crystal, space group, system, method, remark, result
(100) BaMgAu2Zn surface, I-4m2, 8.7 Å thick film, TM, doubtful: it includes the strain energy of another functional's geometry, surface energy 0.91 J/m2
Tl3Cu3Ta2S8, P1, "point defect Cd_Cu (site 2 of 2), 1 out of 6", r²SCAN, -, net spin moment of the cell 1 μB; largest spin moment on one atom 0.112 μB
Ge5Si11, Cm, "neutral Ge vacancy (site 2 of 5), 32-atom cell", HSE, -, theoretical gap between filled and empty levels 0.000 eV
(10-10) Ti6CoSe2 surface, P-62m, 5.9 Å thick film, vdW-DF3-opt2, -, surface energy 1.58 J/m2
WV2O6, P4_2/mnm, "point defect Ir_V, 1 out of 8", r2SCAN+D3(BJ)-ATM, -, density of states within about 0.4 eV of the Fermi level 0.288 states/eV per atom; spin polarisation near the Fermi level 96.11 %; net spin moment of the cell 14 μB; largest spin moment on one atom 1.604 μB
(001) VW2Si6 surface, C222, 19.3 Å thick film, LDA (VWN), doubtful: it includes the strain energy of another functional's geometry, surface energy 2.47 J/m2
Rh3InGaS2, R-3m, -, rev-vdW-DF2, -, density of states within about 0.4 eV of the Fermi level 0.433 states/eV per atom
ScInCr2O8, P-3m1, -, GGA-PBEsol, doubtful, electron effective mass 1.17 m_e
orthorhombic LaGaO3, Pnma, "Ba substituting for La, 1 in 8", r²SCAN, -, net spin moment of the cell 0.990 μB; largest spin moment on one atom 0.095 μB
(010) Zr2ZnSi surface, Amm2, 9.5 Å thick film, rev-vdW-DF2, -, density of states within about 0.2 eV of the Fermi level 0.877 states/eV per atom
(10-11) triiron aluminide surface, P6_3/mmc, 9.0 Å thick film, r²SCAN, -, mean distance to the nearest neighbour 2.467 Å; distance between the film's outermost nuclei 8.366 Å; shortest distance between two atoms 2.395 Å
RuRh2Al3, P4/mmm, "neutral point defect H_i, supercell size: 24 atoms, reference: pure elements", GGA-PBEsol, -, formation energy 0.38 eV